Calculated properties

compound  case  theory  remark  result
Na2Si2O5 in the amorphous state  reaction Si-O + HF → Si-F + H-O of one molecule with one Si-O bond, mean over 3 typical bonds  PBE0-D3(BJ) on r²SCAN+rVV10 geometries  barely checked against measurements; a learned potential made the glass; probably about 0.2 eV too low, to judge by coupled cluster on molecules; the search is unsure in glasses with a metal; at some sites a higher saddle may lie on the way  transition-state energy relative to the gas-phase molecule and pristine glass 0.87 eV
carbon-doped oxide (SiCOH) with one CH3 per Si (amorphous Si22C22O33H66 model)  reaction Si-O + CH3OH → Si-OCH3 + H-O of one molecule with one Si-O bond, at one 1.63 Å bond picked as typical, with the attacked Si bonded to 3 O and 1 C, and the leaving O to 2 Si at an angle of 148° to the bond  r²SCAN+rVV10  barely checked against measurements; the glass is a bond-switching model; probably about 0.2 eV too low, to judge by coupled cluster on molecules  transition-state energy relative to the gas-phase molecule and pristine glass 1.45 eV; Ea (from the molecule's lowest state next to the bond) 1.83 eV
amorphous H12Si108 (a-Si:H, 10 at.% H)  reaction Si-H + NH3 → Si-NH2 + H2 of one molecule with one Si-H bond, at one 1.5 Å bond picked for a low transition state, with the attacked Si bonded to H at 1.50, Si at 2.32, Si at 2.36 and Si at 2.37 Å, and the leaving H to 1 Si  rev-vdW-DF2 on r²SCAN+rVV10 geometries  barely checked against measurements; a learned potential made the glass; some cells of the glass have a lower form; probably about 0.2 eV too low, to judge by coupled cluster on molecules; the highest of 2 saddles  transition-state energy relative to the gas-phase molecule and pristine glass 0.45 eV
Si4O5N2 in the amorphous state  reaction Si-N + H2 → Si-H + H-N of one molecule with one Si-N bond, at one 1.84 Å bond picked for a low transition state and for a low product, with the attacked Si bonded to 3 O and 1 N, and the leaving N to 3 Si at angles of 110° and 142° to the bond  PBE0-D3(BJ) on r²SCAN+rVV10 geometries  barely checked against measurements; a learned potential made the glass; probably about 0.2 eV too low, to judge by coupled cluster on molecules  transition-state energy relative to the gas-phase molecule and pristine glass 1.16 eV; Ea (from the molecule's lowest state next to the bond) 0.90 eV
α-cristobalite SiO2(101) at a single-silanol coverage of 4.9 groups/nm²  etch step (*O)2SiF2 + HCl(g) + NH3(g) → (*O)SiClF2 + *OH + NH3(g) (HCl breaking the Si-O back bond, with NH3 as the proton's relay; once the site has reacted with 1 HF), 1.63 nm² cell  HSE06-D3(BJ)//r²SCAN+rVV10 with a ωB97M-V cluster correction  r2SCAN+rVV10 missed its lab check on barriers; a higher saddle may lie on the way; the saddle covers only a later part of the step  ETS (relative to separated reactants) -0.37 eV
GeSe in the amorphous state  reaction Ge-Ge + HF → Ge-F + H-Ge of one molecule with one Ge-Ge bond, lowest found in a search over such bonds  r²SCAN on r²SCAN+rVV10 geometries  barely checked against measurements; a learned potential made the glass; probably about 0.2 eV too low, to judge by coupled cluster on molecules  transition-state energy relative to the gas-phase molecule and pristine glass 0.71 eV
amorphous SiOCN with 11% H (modelled as Si40O40N18C10H14)  reaction Si-N + CH3OH → Si-OCH3 + H-N of one molecule with one Si-N bond, at one 1.74 Å bond picked for a low transition state, with the attacked Si bonded to 1 O and 3 N, and the leaving N to 3 Si at angles of 110° and 115° to the bond  rev-vdW-DF2 on r²SCAN+rVV10 geometries  barely checked against measurements; the glass is a bond-switching model; probably about 0.2 eV too low, to judge by coupled cluster on molecules; the attacked bond doesn't fully break  transition-state energy relative to the gas-phase molecule and pristine glass 0.05 eV; Ea (from the molecule's lowest state next to the bond) 0.80 eV
P-doped amorphous SiO2 (PSG) with eight Si atoms for every P atom (simulation cell Si32P4O74)  reaction P=O + H2 → P(H)-OH of one molecule with one P=O bond, at one 1.45 Å bond picked as typical, with the attacked P bonded to O at 1.45, O at 1.57, O at 1.58 and O at 1.58 Å, and the double bond's O to 1 P  r²SCAN on r²SCAN+rVV10 geometries  barely checked against measurements; the glass is a bond-switching model; probably about 0.2 eV too low, to judge by coupled cluster on molecules  transition-state energy relative to the gas-phase molecule and pristine glass 2.22 eV; Ea (from the molecule's lowest state next to the bond) 2.24 eV
amorphous hydrogenated silicon-rich nitride (SiN:H) with 13 atomic percent hydrogen (simulation cell Si52N56H16)  reaction Si-H + HBr → Si-Br + H2 of one molecule with one Si-H bond, at one 1.49 Å bond picked as typical, with the attacked Si bonded to 2 H and 2 N, and the leaving H to 1 Si  rev-vdW-DF2 on r²SCAN+rVV10 geometries  barely checked against measurements; the glass is a bond-switching model; probably about 0.2 eV too low, to judge by coupled cluster on molecules  transition-state energy relative to the gas-phase molecule and pristine glass 1.30 eV; Ea (from the molecule's lowest state next to the bond) 0.26 eV